When In substituting for Si (site 2 of 4) in Zr3TiSi4 [Pm] (1 in 16) is calculated with rSCAN, the electronic density of states near the Fermi level (within about 0.4 eV) is 0.345 states/eV per atom.

When Pd₅AuAl₉ [P31m, #157] (middle dopant–dopant configuration) is calculated with DFT (PBE), the electronic density of states near the Fermi level (within about 0.4 eV) is 0.226 states/eV per atom and the pair interaction energy (negative = attractive) is 0.064 eV.

When neutral N at an interstitial site in Co₈Si₃Ge [Pm, #6] (supercell of 24 atoms) is calculated with DFT (PBE), the electronic density of states near the Fermi level (within about 0.4 eV) is 0.881 states/eV per atom, the spin polarisation in the vicinity of the Fermi level is -16.65 %, the total magnetic moment per cell is 7.079 μ_B and the largest local spin magnetic moment μ_spin is 0.662 μ_B.

When a neutral H interstitial in RuB2 [Pmmn] (24-atom cell) is calculated with DFT-LDA, the electronic density of states near the Fermi level (within about 0.4 eV) is 0.294 states/eV per atom.

We ran rSCAN on a neutral Mg-site vacancy in cubic Laves phase MgZn₂ (supercell of 24 atoms) (remark: doubtful) and found that its electronic density of states near the Fermi level (within about 0.4 eV) is 0.268 states/eV per atom.

When hcp Re [P63/mmc] is calculated with DFT (PBE), the electronic density of states near the Fermi level (within about 0.4 eV) is 0.855 states/eV per atom.

We ran PBE+D3(BJ) on monoclinic niobium ditelluride and found that its electronic density of states near the Fermi level (within about 0.4 eV) is 0.411 states/eV per atom.

When Ga incorporated on the Ru sublattice in Sr₂RuSnO₆ [I4/m, #87] (1 of 4 replaced) is calculated with DFT (PBE) (remark: doubtful), the electronic density of states near the Fermi level (within about 0.4 eV) is 0.228 states/eV per atom and the spin polarisation in the vicinity of the Fermi level is -86.25 %.